Simulation summary

Au₆In₂Bi₃Sb (space group Pm) | GAM (remark: doubtful: it includes the strain energy of another functional's geometry) | formation energy referenced to the Cmcm phases of Au₃InBi₂ and Au₃InSb₂ -1.711 meV per atom